Computed values

Li3 P1 Se4 [I-42m, No. 121] was studied in M06-SX, where its median energy of the optical transitions equals 7.808 eV.

Within DFT-r2SCAN, Ba1 O2 [Pnma, No. 62] is found to have a median energy of the optical transitions of 9.736 eV.

Se1 Zn1 [C222, No. 21] was studied in DFT-PBEsol, where its median energy of the optical transitions equals 4.302 eV.

Mo1 S2 Se2 W1 [P2/m, No. 10] was studied in B3PW91, where its median energy of the optical transitions equals 5.356 eV.

Within SCAN, Ga2Al3P5 [Cm] is found to have a median energy of the optical transitions of 5.082 eV.

Within mBEEF, O8 Sr3 Ta2 [R-3m, No. 166] is found to have a median energy of the optical transitions of 9.562 eV.

Within DFT-HSE06, Mg4 O1 Se3 [Pm-3m, No. 221] is found to have a median energy of the optical transitions of 7.365 eV.

H1 Se2 V1 [R3m, No. 160] was studied in HSE06+D3(BJ), where its median energy of the optical transitions equals 4.026 eV.

Within TASK, Cr1 In1 O6 Sc1 [Fmm2, No. 42] is found to have a median energy of the optical transitions of 6.112 eV.

Within DFT-HSE06, Ag2 Cd1 S3 Se1 Sn1 [Cm, No. 8] is found to have a median energy of the optical transitions of 6.235 eV.

Mg2GaAl2InO8 [Cm] was studied in DFT-HSE06, where its median energy of the optical transitions equals 13.02 eV and its energy of mixing from Mg2GaAl3O8 and Mg2GaIn3O8 in the R3m structure equals 44.58 meV/atom.

Ge1 Hf1 O8 Sn2 [Immm, No. 71] was studied in DFT-r2SCAN, where its median energy of the optical transitions equals 9.765 eV.

Na6 O9 S2 [I4/mmm, No. 139] was studied in DFT-PBEsol, where its median energy of the optical transitions equals 11.07 eV.

Within DFT-HSE06, Al8 As4 Ga1 In1 Sb6 [Pm, No. 6] is found to have a median energy of the optical transitions of 4.431 eV.

F3 O3 Tl3 W1 [R3, No. 146] was studied in SCAN+rVV10, where its median energy of the optical transitions equals 6.797 eV.

ZrMoWO8 [Cc] was studied in SCAN, where its median energy of the optical transitions equals 7.128 eV.

As1 Mg2 Sb1 Se6 [R3, No. 146] was studied in CAM-B3LYP, where its median energy of the optical transitions equals 8.607 eV.

Within DFT-r2SCAN, Nb3 O16 Sc4 Ta1 [C2, No. 5] is found to have a median energy of the optical transitions of 7.510 eV and an energy of mixing from ScTaO4 and ScNbO4 in the Pnc2 structure of 0.469 meV/atom.

B1 KBr was studied in SCAN, where its median energy of the optical transitions equals 9.880 eV.

Within HSE12, Al1 As1 Ga2 Sb2 [P1, No. 1] is found to have a median energy of the optical transitions of 4.397 eV.

A substitutional rubidium impurity at the potassium site in KIn2ClBr2 [I4/mmm] (on 1 of 5 sublattice sites) was studied in DFT-r2SCAN, where its median energy of the optical transitions equals 5.047 eV.

As1 Ir1 Te1 [P2_13, No. 198] was studied in DFT-PBEsol, where its median energy of the optical transitions equals 3.358 eV.

Cd1 Se1 [P4_2/mnm, No. 136] was studied in B1WC, where its median energy of the optical transitions equals 5.655 eV.

Bi1 Ir1 Se1 [P2_13, No. 198] was studied in TASK, where its median energy of the optical transitions equals 3.159 eV.